r2SCAN+U+rVV10 run on TlNiRuCl6 in P312, No. 149 finished: volume = 25.8 Å³ per atom
r2SCAN meta-GGA run on NaIF6 in R-3, No. 148 finished: volume = 15.9 Å³ per atom
r2SCAN+U+rVV10 run on In4CrCl6 in P4/mnc finished: volume = 26.9 Å³ per atom
r2SCAN meta-GGA run on Ca2Hf3S8 in C2/m, No. 12 finished: volume = 24.1 Å³ per atom
r2SCAN+rVV10 run on Au3(AsF6)2F6 in P21/c, No. 14 finished: volume = 13.4 Å³ per atom
r2SCAN meta-GGA run on Pt9AuAl2 in P4/mmm, No. 123 finished: volume = 15.1 Å³ per atom
r2SCAN meta-GGA run on YCo4Ga in P6/mmm, No. 191 finished: volume = 14.3 Å³ per atom
r2SCAN+rVV10 run on AgNbS3 in P-1, No. 2 finished: volume = 19.0 Å³ per atom